Relaxed structures from a DFT study of H2 adsorbed on Ru(0001) precovered with 1.9 cod per nm²

They can include metastable forms and reference structures, such as a clean host or a free molecule. Learned potentials proposed many of the starting structures, and made any amorphous part.

A slab (C24H38Ru100), relaxed in rev-vdW-DF2 with the first 50 atoms held:
162
Lattice="13.5531 0 0 -6.7765 11.7373 0 0 0 25" pbc="T T F"
Ru 0 1.565 6
Ru 2.711 1.565 6
Ru 5.421 1.565 6
Ru 8.132 1.565 6
Ru 10.842 1.565 6
Ru -1.355 3.912 6
Ru 1.355 3.912 6
Ru 4.066 3.912 6
Ru 6.777 3.912 6
Ru 9.487 3.912 6
Ru -2.711 6.26 6
Ru 0 6.26 6
Ru 2.711 6.26 6
Ru 5.421 6.26 6
Ru 8.132 6.26 6
Ru -4.066 8.607 6
Ru -1.355 8.607 6
Ru 1.355 8.607 6
Ru 4.066 8.607 6
Ru 6.776 8.607 6
Ru -5.421 10.955 6
Ru -2.711 10.955 6
Ru 0 10.955 6
Ru 2.711 10.955 6
Ru 5.421 10.955 6
Ru 1.355 0.782 8.138
Ru 4.066 0.782 8.138
Ru 6.777 0.782 8.138
Ru 9.487 0.782 8.138
Ru 12.198 0.782 8.138
Ru 0 3.13 8.138
Ru 2.711 3.13 8.138
Ru 5.421 3.13 8.138
Ru 8.132 3.13 8.138
Ru 10.843 3.13 8.138
Ru -1.355 5.477 8.138
Ru 1.355 5.477 8.138
Ru 4.066 5.477 8.138
Ru 6.777 5.477 8.138
Ru 9.487 5.477 8.138
Ru -2.711 7.825 8.138
Ru 0 7.825 8.138
Ru 2.711 7.825 8.138
Ru 5.421 7.825 8.138
Ru 8.132 7.825 8.138
Ru -4.066 10.172 8.138
Ru -1.355 10.172 8.138
Ru 1.355 10.172 8.138
Ru 4.066 10.172 8.138
Ru 6.777 10.172 8.138
Ru 5.427 1.546 10.271
Ru -0.013 1.552 10.263
Ru 2.716 1.571 10.289
Ru 8.128 1.563 10.263
Ru 10.861 1.556 10.264
Ru -1.36 3.907 10.26
Ru 1.372 3.925 10.271
Ru 4.062 3.934 10.264
Ru 6.777 3.923 10.256
Ru 9.492 3.909 10.262
Ru 5.409 6.245 10.257
Ru -2.704 6.269 10.259
Ru 0.008 6.258 10.262
Ru 2.727 6.251 10.27
Ru 8.131 6.252 10.252
Ru -4.051 8.6 10.254
Ru -1.353 8.627 10.268
Ru 1.344 8.615 10.264
Ru 4.067 8.599 10.265
Ru 6.784 8.613 10.271
Ru -2.686 10.95 10.271
Ru -0.008 10.943 10.268
Ru -5.439 10.966 10.268
Ru 2.724 10.964 10.267
Ru 5.416 10.976 10.27
Ru 6.805 0.85 12.314
Ru 5.487 3.15 12.342
Ru 8.138 3.118 12.31
Ru -0.035 3.167 12.344
Ru 10.814 3.195 12.315
Ru -1.35 5.489 12.31
Ru 1.285 5.467 12.317
Ru 6.845 5.457 12.332
Ru 9.511 5.468 12.345
Ru -2.723 7.771 12.316
Ru 2.71 7.826 12.327
Ru 5.434 7.8 12.33
Ru -4.047 10.143 12.316
Ru 6.829 10.11 12.332
Ru 1.37 10.167 12.331
Ru 4.064 10.167 12.333
Ru 1.345 0.775 12.35
Ru 4.088 0.775 12.352
Ru 9.493 0.831 12.355
Ru 2.708 3.149 12.355
Ru -0.036 7.802 12.356
Ru 8.138 7.832 12.375
Ru 12.215 0.756 12.839
Ru 4.054 5.473 12.841
Ru -1.337 10.188 12.844
H 8.189 6.306 13.443
H 7.605 9.036 13.605
H 9.53 0.526 14.228
H 3.855 0.605 14.237
H 1.296 1.08 14.225
H 5.303 2.943 14.179
H 3.004 2.998 14.218
H 0.221 3.114 14.179
H 2.869 7.925 14.203
H 5.147 7.89 14.239
H 0.209 8.01 14.243
H 1.395 9.96 14.197
H 3.872 10.272 14.204
H -4.112 10.406 14.182
C -0.533 2.219 14.324
C 4.892 4.036 14.331
C -2.983 10.193 14.346
C 10.661 0.69 14.399
C 0.157 0.948 14.414
C 3.445 4.057 14.404
C 3.274 6.844 14.356
C 4.725 6.838 14.422
C -0.485 8.912 14.42
C 0.254 10.161 14.351
C 4.604 11.166 14.362
C -2.233 11.429 14.422
H -1.991 3.636 14.941
H 7.491 0.401 14.988
H 6.827 4.563 15.032
H 1.335 6.223 14.974
H -3.48 8.225 14.97
H 6.02 9.773 15.13
C 11.978 2.687 15.326
C 5.785 4.697 15.368
C 2.367 6.16 15.365
C -2.869 9.062 15.352
C 5.602 10.746 15.429
C 0.132 11.282 15.371
C 10.834 1.684 15.543
C 5.462 0.001 15.601
C 13.529 0.013 15.609
C 2.717 4.684 15.592
C 5.498 6.194 15.569
C -1.427 8.579 15.573
H 9.891 2.239 15.669
H 6.454 6.729 15.685
H -1.434 7.486 15.711
H 5.453 1.088 15.789
H 1.791 4.119 15.788
H -5.862 11.198 15.776
H -1.084 2.931 16.29
H 5.695 4.153 16.331
H 2.375 6.718 16.324
H -3.33 9.368 16.313
H 0.605 10.978 16.328
H 5.072 10.584 16.39
H -0.184 0.631 16.511
H 10.991 1.112 16.476
H 3.349 4.565 16.491
H 4.931 6.36 16.503
H -1.008 9.012 16.499
H -1.737 11.264 16.505

A slab (C24H38Ru100), relaxed in rev-vdW-DF2 with the first 50 atoms held:
162
Lattice="13.5531 0 0 -6.7765 11.7373 0 0 0 25" pbc="T T F"
Ru 0 1.565 6
Ru 2.711 1.565 6
Ru 5.421 1.565 6
Ru 8.132 1.565 6
Ru 10.842 1.565 6
Ru -1.355 3.912 6
Ru 1.355 3.912 6
Ru 4.066 3.912 6
Ru 6.777 3.912 6
Ru 9.487 3.912 6
Ru -2.711 6.26 6
Ru 0 6.26 6
Ru 2.711 6.26 6
Ru 5.421 6.26 6
Ru 8.132 6.26 6
Ru -4.066 8.607 6
Ru -1.355 8.607 6
Ru 1.355 8.607 6
Ru 4.066 8.607 6
Ru 6.776 8.607 6
Ru -5.421 10.955 6
Ru -2.711 10.955 6
Ru 0 10.955 6
Ru 2.711 10.955 6
Ru 5.421 10.955 6
Ru 1.355 0.782 8.138
Ru 4.066 0.782 8.138
Ru 6.777 0.782 8.138
Ru 9.487 0.782 8.138
Ru 12.198 0.782 8.138
Ru 0 3.13 8.138
Ru 2.711 3.13 8.138
Ru 5.421 3.13 8.138
Ru 8.132 3.13 8.138
Ru 10.843 3.13 8.138
Ru -1.355 5.477 8.138
Ru 1.355 5.477 8.138
Ru 4.066 5.477 8.138
Ru 6.777 5.477 8.138
Ru 9.487 5.477 8.138
Ru -2.711 7.825 8.138
Ru 0 7.825 8.138
Ru 2.711 7.825 8.138
Ru 5.421 7.825 8.138
Ru 8.132 7.825 8.138
Ru -4.066 10.172 8.138
Ru -1.355 10.172 8.138
Ru 1.355 10.172 8.138
Ru 4.066 10.172 8.138
Ru 6.777 10.172 8.138
Ru 0.01 1.569 10.236
Ru 6.794 3.919 10.246
Ru 2.705 1.577 10.253
Ru 5.404 1.581 10.265
Ru 8.138 1.557 10.277
Ru 10.854 1.575 10.278
Ru -1.345 3.914 10.275
Ru 1.357 3.906 10.279
Ru 4.067 3.916 10.285
Ru 9.482 3.924 10.256
Ru -2.719 6.249 10.28
Ru 5.435 6.248 10.289
Ru -0.002 6.265 10.283
Ru 2.713 6.261 10.266
Ru 8.123 6.258 10.278
Ru -4.059 8.616 10.259
Ru -1.35 8.62 10.29
Ru 1.351 8.63 10.262
Ru 4.067 8.616 10.279
Ru 6.775 8.609 10.271
Ru 2.684 10.948 10.276
Ru -5.412 10.954 10.257
Ru -2.701 10.967 10.263
Ru 0.023 10.951 10.266
Ru 5.41 10.964 10.275
Ru 1.376 0.778 12.306
Ru 4.057 0.79 12.308
Ru 6.746 0.783 12.348
Ru 12.212 0.806 12.337
Ru 5.46 3.115 12.31
Ru 8.156 3.133 12.314
Ru 10.824 3.132 12.298
Ru -1.332 5.495 12.313
Ru 1.342 5.478 12.314
Ru 4.056 5.506 12.311
Ru -2.7 7.826 12.335
Ru 5.41 7.819 12.332
Ru 8.129 7.836 12.303
Ru -4.035 10.193 12.338
Ru -1.423 10.184 12.321
Ru 4.12 10.183 12.334
Ru 9.522 0.783 12.359
Ru -0.046 7.849 12.371
Ru 2.753 7.843 12.352
Ru 6.782 10.17 12.357
Ru -0.013 3.147 12.473
Ru 2.743 3.165 12.511
Ru 6.779 5.492 12.506
Ru 9.522 5.504 12.471
Ru 1.371 10.175 12.843
H 5.478 9.405 13.444
H -5.407 10.117 13.538
H 1.419 0.336 14.239
H 6.925 0.916 14.199
H 0.22 7.689 14.225
H 2.537 7.66 14.181
H 9.23 0.845 14.264
H 12.515 1.28 14.319
C -0.111 1.938 14.302
H 8.292 2.838 14.286
H 1.227 5.734 14.311
C 9.617 6.676 14.329
H 8.048 8.236 14.255
C 2.113 8.747 14.344
C 0.551 11.561 14.342
H 5.858 3.754 14.446
C 6.756 4.418 14.412
H -3.018 7.339 14.353
C 0.663 8.755 14.388
C 2.001 11.537 14.432
C 2.769 4.173 14.458
H 3.666 4.829 14.512
C -0.459 3.309 14.593
C 9.972 5.299 14.581
C 6.429 5.799 14.648
C 3.079 2.783 14.65
H -1.545 3.439 14.711
H -2.493 5.173 14.695
H 4.153 2.584 14.763
H 5.354 5.982 14.775
C 1.03 1.153 14.922
C 8.46 7.439 14.943
C 7.937 3.657 14.991
C 1.581 4.927 15.027
H -1.408 11.013 14.954
H 4.024 9.199 15.158
C -0.379 10.891 15.341
C 2.972 9.375 15.43
C 2.27 1.825 15.507
C 0.31 4.231 15.523
C 9.209 4.35 15.493
C 7.235 6.741 15.527
C -0.093 9.397 15.549
C 2.736 10.886 15.601
H 0.582 0.511 15.71
H 9.902 3.527 15.746
H -4.66 8.097 15.727
H -1.048 8.864 15.685
H 3.708 11.39 15.723
H 2.944 0.993 15.777
H 7.544 3.042 15.829
H -0.378 5.052 15.797
H 6.554 7.558 15.824
H 1.965 5.552 15.862
H -0.343 11.434 16.308
H 2.8 8.842 16.387
H 2.015 2.32 16.462
H 0.523 3.705 16.471
H 8.998 4.856 16.452
H 7.502 6.226 16.467
H 0.492 9.238 16.473
H 2.161 11.087 16.524

A slab (C24H38Ru100), relaxed in rev-vdW-DF2 with the first 50 atoms held:
162
Lattice="13.5531 0 0 -6.7765 11.7373 0 0 0 25" pbc="T T F"
Ru 0 1.565 6
Ru 2.711 1.565 6
Ru 5.421 1.565 6
Ru 8.132 1.565 6
Ru 10.842 1.565 6
Ru -1.355 3.912 6
Ru 1.355 3.912 6
Ru 4.066 3.912 6
Ru 6.777 3.912 6
Ru 9.487 3.912 6
Ru -2.711 6.26 6
Ru 0 6.26 6
Ru 2.711 6.26 6
Ru 5.421 6.26 6
Ru 8.132 6.26 6
Ru -4.066 8.607 6
Ru -1.355 8.607 6
Ru 1.355 8.607 6
Ru 4.066 8.607 6
Ru 6.776 8.607 6
Ru -5.421 10.955 6
Ru -2.711 10.955 6
Ru 0 10.955 6
Ru 2.711 10.955 6
Ru 5.421 10.955 6
Ru 1.355 0.782 8.138
Ru 4.066 0.782 8.138
Ru 6.777 0.782 8.138
Ru 9.487 0.782 8.138
Ru 12.198 0.782 8.138
Ru 0 3.13 8.138
Ru 2.711 3.13 8.138
Ru 5.421 3.13 8.138
Ru 8.132 3.13 8.138
Ru 10.843 3.13 8.138
Ru -1.355 5.477 8.138
Ru 1.355 5.477 8.138
Ru 4.066 5.477 8.138
Ru 6.777 5.477 8.138
Ru 9.487 5.477 8.138
Ru -2.711 7.825 8.138
Ru 0 7.825 8.138
Ru 2.711 7.825 8.138
Ru 5.421 7.825 8.138
Ru 8.132 7.825 8.138
Ru -4.066 10.172 8.138
Ru -1.355 10.172 8.138
Ru 1.355 10.172 8.138
Ru 4.066 10.172 8.138
Ru 6.777 10.172 8.138
Ru 10.848 1.549 10.261
Ru -0.006 1.56 10.281
Ru 2.73 1.553 10.269
Ru 5.408 1.55 10.264
Ru 8.132 1.565 10.269
Ru -1.341 3.936 10.257
Ru 1.348 3.928 10.265
Ru 4.076 3.905 10.258
Ru 6.778 3.906 10.263
Ru 9.485 3.925 10.254
Ru -2.692 6.247 10.262
Ru -0.011 6.253 10.268
Ru 2.701 6.25 10.256
Ru 5.42 6.265 10.254
Ru 8.138 6.255 10.255
Ru -4.066 8.613 10.27
Ru -1.356 8.597 10.268
Ru 1.367 8.621 10.265
Ru 4.073 8.62 10.268
Ru 6.764 8.608 10.276
Ru 2.718 10.949 10.262
Ru -5.406 10.96 10.28
Ru -2.698 10.976 10.267
Ru -0.006 10.959 10.274
Ru 5.401 10.952 10.264
Ru 1.37 0.778 12.345
Ru 9.471 0.845 12.319
Ru 8.131 3.125 12.309
Ru 0.016 3.153 12.344
Ru 2.752 3.169 12.341
Ru 5.454 3.19 12.314
Ru 10.811 3.17 12.31
Ru 1.424 5.453 12.315
Ru 4.072 5.481 12.303
Ru 6.766 5.457 12.349
Ru 9.421 5.466 12.334
Ru -2.721 7.803 12.339
Ru 0.012 7.835 12.33
Ru 2.745 7.791 12.333
Ru 5.437 7.759 12.318
Ru -4.083 10.112 12.325
Ru -1.36 10.167 12.339
Ru 1.372 10.187 12.338
Ru 6.78 0.821 12.363
Ru 12.149 0.764 12.364
Ru 8.135 7.829 12.364
Ru 6.75 10.175 12.363
Ru 4.07 10.09 12.701
Ru 4.057 0.769 12.838
Ru -1.328 5.479 12.836
H 8.072 6.298 13.447
H -5.38 9.324 13.446
H 11.013 2.975 14.147
H 6.631 10.701 14.114
H 6.73 0.529 14.248
H 1.401 1.093 14.216
H -0.266 3.001 14.213
H 2.488 3.114 14.177
H -2.434 7.905 14.239
H -0.148 7.942 14.196
H 2.639 7.961 14.22
H 1.51 9.948 14.224
H -1.155 10.276 14.209
C 3.236 2.217 14.324
C -2.143 4.054 14.323
C -0.555 6.857 14.348
C 3.362 8.862 14.322
C 5.477 10.619 14.308
C 5.597 0.688 14.413
C 2.538 0.949 14.404
H 9.862 1.23 14.388
C -0.696 4.064 14.396
C -2.006 6.85 14.414
C 2.646 10.13 14.362
C -1.897 11.164 14.361
C 11.876 0.322 14.489
H 12.658 0.906 15.014
H 4.686 3.632 14.962
H 9.472 4.556 15.028
H 1.386 6.268 14.986
H 4.942 7.58 14.966
C 10.494 0.613 15.093
H -3.342 9.771 15.07
C 4.27 2.68 15.338
C 4.434 8.495 15.327
C 10.513 4.699 15.364
C 0.352 6.181 15.365
C -2.917 10.732 15.402
C 5.449 9.631 15.505
C 2.835 11.156 15.472
C 2.715 0.003 15.592
C 5.414 1.679 15.559
C 0.032 4.696 15.58
C -2.771 6.201 15.564
H 6.455 9.193 15.622
H 6.354 2.237 15.692
H -3.733 6.724 15.682
H 1.844 11.558 15.745
H 0.971 4.148 15.762
H -5.003 11.191 15.756
H 10.596 1.284 15.969
H 3.769 2.918 16.299
H 10.61 4.155 16.326
H 0.32 6.734 16.326
H 3.968 8.222 16.296
H 5.25 10.202 16.427
H -2.406 10.538 16.367
H 3.219 10.652 16.375
H 2.878 0.613 16.499
H 5.253 1.104 16.489
H -0.588 4.557 16.484
H -2.203 6.373 16.496

A slab (C24H38Ru100), relaxed in rev-vdW-DF2 with the first 50 atoms held:
162
Lattice="13.5531 0 0 -6.7765 11.7373 0 0 0 25" pbc="T T F"
Ru 0 1.565 6
Ru 2.711 1.565 6
Ru 5.421 1.565 6
Ru 8.132 1.565 6
Ru 10.842 1.565 6
Ru -1.355 3.912 6
Ru 1.355 3.912 6
Ru 4.066 3.912 6
Ru 6.777 3.912 6
Ru 9.487 3.912 6
Ru -2.711 6.26 6
Ru 0 6.26 6
Ru 2.711 6.26 6
Ru 5.421 6.26 6
Ru 8.132 6.26 6
Ru -4.066 8.607 6
Ru -1.355 8.607 6
Ru 1.355 8.607 6
Ru 4.066 8.607 6
Ru 6.776 8.607 6
Ru -5.421 10.955 6
Ru -2.711 10.955 6
Ru 0 10.955 6
Ru 2.711 10.955 6
Ru 5.421 10.955 6
Ru 1.355 0.782 8.138
Ru 4.066 0.782 8.138
Ru 6.777 0.782 8.138
Ru 9.487 0.782 8.138
Ru 12.198 0.782 8.138
Ru 0 3.13 8.138
Ru 2.711 3.13 8.138
Ru 5.421 3.13 8.138
Ru 8.132 3.13 8.138
Ru 10.843 3.13 8.138
Ru -1.355 5.477 8.138
Ru 1.355 5.477 8.138
Ru 4.066 5.477 8.138
Ru 6.777 5.477 8.138
Ru 9.487 5.477 8.138
Ru -2.711 7.825 8.138
Ru 0 7.825 8.138
Ru 2.711 7.825 8.138
Ru 5.421 7.825 8.138
Ru 8.132 7.825 8.138
Ru -4.066 10.172 8.138
Ru -1.355 10.172 8.138
Ru 1.355 10.172 8.138
Ru 4.066 10.172 8.138
Ru 6.777 10.172 8.138
Ru -0.012 1.565 10.253
Ru 2.725 1.559 10.256
Ru 5.404 1.551 10.261
Ru 8.141 1.563 10.275
Ru 10.846 1.55 10.281
Ru -1.359 3.925 10.27
Ru 1.356 3.907 10.26
Ru 4.056 3.904 10.27
Ru 6.781 3.921 10.277
Ru 9.486 3.935 10.265
Ru -2.723 6.25 10.256
Ru -0.004 6.261 10.259
Ru 2.718 6.263 10.264
Ru 5.426 6.257 10.266
Ru 8.153 6.254 10.28
Ru -4.069 8.599 10.275
Ru -1.347 8.615 10.252
Ru 1.369 8.597 10.26
Ru 4.068 8.625 10.266
Ru 6.768 8.609 10.275
Ru 2.735 10.949 10.264
Ru 5.411 10.94 10.268
Ru -5.407 10.96 10.267
Ru -2.713 10.972 10.276
Ru -0.016 10.958 10.264
Ru 1.343 0.819 12.341
Ru 6.772 0.765 12.329
Ru 12.229 0.852 12.315
Ru -0.007 3.136 12.311
Ru 8.126 3.146 12.337
Ru 2.682 3.194 12.32
Ru -1.28 5.467 12.321
Ru 1.359 5.473 12.324
Ru 4.071 5.47 12.321
Ru 6.703 5.472 12.322
Ru -2.67 7.823 12.349
Ru 0.01 7.819 12.307
Ru 2.675 7.759 12.32
Ru 8.131 7.818 12.349
Ru -1.304 10.104 12.313
Ru 1.354 10.115 12.334
Ru -4.06 10.173 12.343
Ru 6.791 10.165 12.335
Ru 9.507 0.769 12.352
Ru 10.896 3.146 12.366
Ru 5.373 3.151 12.354
Ru 5.396 7.793 12.367
Ru 4.087 0.757 12.837
Ru 9.475 5.472 12.835
Ru 4.087 10.184 12.835
H 1.296 0.616 14.178
H 9.247 0.568 14.23
H 6.808 0.992 14.177
H 5.667 2.974 14.221
H 8.317 2.985 14.177
H 10.602 2.98 14.229
H -2.812 7.964 14.187
H 5.651 7.995 14.244
H 6.804 9.963 14.199
H 1.275 10.339 14.167
C 2.444 0.81 14.323
C 5.661 0.819 14.346
C 8.737 4.071 14.341
C -3.221 6.867 14.325
H 8.449 7.91 14.258
C 2.425 10.15 14.318
H -4.29 10.394 14.253
C 4.95 2.082 14.396
C 10.186 4.055 14.393
C 8.885 6.858 14.431
C 4.937 8.891 14.409
C 5.66 10.15 14.351
C -3.601 11.299 14.431
C 3.161 11.394 14.413
H 1.959 2.792 14.917
H -1.263 6.298 14.924
H 1.941 8.177 14.942
H 12.867 0.394 14.998
H 6.807 4.659 15.006
H -0.664 10.592 15.018
C 2.564 1.956 15.315
C -2.291 6.188 15.318
C 2.545 9.019 15.326
C 7.843 4.729 15.381
C 5.52 11.264 15.377
C -1.242 11.457 15.389
C 4.006 2.438 15.539
C -2.591 4.698 15.539
H 1.542 5.473 15.648
C 8.176 6.208 15.617
C 3.989 8.544 15.552
C -2.69 11.009 15.621
C 4.066 11.699 15.605
H 4.001 3.533 15.661
H -1.638 4.157 15.662
H 3.987 7.45 15.683
H 10.818 1.044 15.809
H 7.244 6.758 15.826
H -2.704 9.927 15.831
H 6.01 0.036 16.34
H 2.094 1.668 16.277
H 7.877 4.159 16.332
H -2.309 6.737 16.282
H 2.078 9.322 16.286
H 5.996 10.964 16.332
H 1.52 5.483 16.403
H 4.417 2.016 16.475
H 10.39 4.549 16.473
H 8.814 6.328 16.51
H 4.398 8.972 16.485
H 3.645 11.205 16.498
H -3.115 11.503 16.513

A slab (C24H38Ru100), relaxed in rev-vdW-DF2 with the first 50 atoms held:
162
Lattice="13.5531 0 0 -6.7765 11.7373 0 0 0 25" pbc="T T F"
Ru 0 1.565 6
Ru 2.711 1.565 6
Ru 5.421 1.565 6
Ru 8.132 1.565 6
Ru 10.842 1.565 6
Ru -1.355 3.912 6
Ru 1.355 3.912 6
Ru 4.066 3.912 6
Ru 6.777 3.912 6
Ru 9.487 3.912 6
Ru -2.711 6.26 6
Ru 0 6.26 6
Ru 2.711 6.26 6
Ru 5.421 6.26 6
Ru 8.132 6.26 6
Ru -4.066 8.607 6
Ru -1.355 8.607 6
Ru 1.355 8.607 6
Ru 4.066 8.607 6
Ru 6.776 8.607 6
Ru -5.421 10.955 6
Ru -2.711 10.955 6
Ru 0 10.955 6
Ru 2.711 10.955 6
Ru 5.421 10.955 6
Ru 1.355 0.782 8.138
Ru 4.066 0.782 8.138
Ru 6.777 0.782 8.138
Ru 9.487 0.782 8.138
Ru 12.198 0.782 8.138
Ru 0 3.13 8.138
Ru 2.711 3.13 8.138
Ru 5.421 3.13 8.138
Ru 8.132 3.13 8.138
Ru 10.843 3.13 8.138
Ru -1.355 5.477 8.138
Ru 1.355 5.477 8.138
Ru 4.066 5.477 8.138
Ru 6.777 5.477 8.138
Ru 9.487 5.477 8.138
Ru -2.711 7.825 8.138
Ru 0 7.825 8.138
Ru 2.711 7.825 8.138
Ru 5.421 7.825 8.138
Ru 8.132 7.825 8.138
Ru -4.066 10.172 8.138
Ru -1.355 10.172 8.138
Ru 1.355 10.172 8.138
Ru 4.066 10.172 8.138
Ru 6.777 10.172 8.138
Ru -0.016 1.547 10.264
Ru 5.427 1.548 10.265
Ru 2.707 1.569 10.283
Ru 8.128 1.562 10.265
Ru 10.859 1.554 10.269
Ru -1.366 3.907 10.261
Ru 1.372 3.924 10.27
Ru 4.062 3.933 10.263
Ru 6.781 3.925 10.259
Ru 9.488 3.906 10.263
Ru 5.409 6.248 10.265
Ru -2.707 6.265 10.261
Ru 0.007 6.252 10.251
Ru 2.728 6.253 10.269
Ru 8.13 6.262 10.263
Ru -4.053 8.605 10.271
Ru -1.36 8.624 10.254
Ru 1.345 8.619 10.264
Ru 4.069 8.593 10.266
Ru 6.779 8.611 10.266
Ru -2.69 10.946 10.265
Ru -0.013 10.939 10.278
Ru -5.434 10.956 10.283
Ru 2.718 10.961 10.275
Ru 5.42 10.97 10.269
Ru 4.086 0.777 12.334
Ru 6.81 0.849 12.316
Ru 5.481 3.147 12.336
Ru 8.142 3.126 12.313
Ru -0.037 3.165 12.342
Ru 10.808 3.197 12.322
Ru -1.353 5.475 12.305
Ru 1.281 5.466 12.312
Ru 6.858 5.475 12.322
Ru 9.489 5.476 12.326
Ru -2.75 7.771 12.321
Ru -0.024 7.798 12.336
Ru 2.709 7.829 12.327
Ru 8.139 7.825 12.322
Ru 6.827 10.111 12.322
Ru 1.359 10.169 12.344
Ru 4.066 10.166 12.335
Ru 1.342 0.768 12.353
Ru 9.48 0.822 12.367
Ru 2.709 3.15 12.35
Ru 5.464 7.799 12.356
Ru -4.068 10.121 12.364
Ru 12.211 0.764 12.839
Ru 4.055 5.476 12.84
Ru -1.34 10.186 12.844
H 3.855 0.698 14.179
H 1.303 1.099 14.229
H 3.017 3.015 14.226
H 5.319 2.965 14.165
H 0.209 3.123 14.177
H 0.162 7.86 14.18
H 2.873 7.936 14.201
H 5.156 7.91 14.239
H 3.885 10.253 14.2
H -4.071 10.46 14.23
H 9.536 0.499 14.25
C -0.536 2.22 14.323
C 4.905 4.055 14.32
C -0.573 8.758 14.334
H 1.274 9.867 14.265
C -2.194 11.529 14.348
C 10.668 0.668 14.415
C 0.168 0.957 14.416
C 3.459 4.069 14.413
C 3.282 6.855 14.354
C 4.733 6.852 14.415
C 0.148 10.012 14.441
C -2.935 10.283 14.399
C 4.62 11.15 14.352
H -2.007 3.621 14.948
H 6.854 4.625 14.949
H -2.036 7.341 14.941
H 6.047 1.172 15.031
H 1.349 6.23 14.989
H 6.129 9.787 14.981
C 11.976 2.678 15.332
C 5.822 4.722 15.333
C -1.622 8.289 15.33
C 5.594 0.233 15.395
C 2.384 6.172 15.373
C 5.66 10.709 15.371
C -2.769 9.289 15.544
C 13.534 0.018 15.606
C 10.845 1.661 15.559
C 2.738 4.698 15.603
C 5.505 6.207 15.563
C -0.061 10.95 15.627
H 9.898 2.207 15.694
H 6.45 6.757 15.699
H -3.712 8.73 15.658
H 1.815 4.132 15.806
H -5.843 11.24 15.813
H 0.878 11.487 15.833
H 5.078 0.478 16.346
H -1.082 2.931 16.292
H 5.793 4.161 16.29
H 2.398 6.735 16.329
H -1.135 8.041 16.295
H 5.167 10.433 16.325
H -0.241 0.626 16.5
H 11.017 1.091 16.49
H 3.375 4.582 16.498
H 4.924 6.343 16.493
H -2.622 9.858 16.481
H -0.271 10.336 16.521
H 7.906 9.341 18.194
H 7.708 9.725 18.808
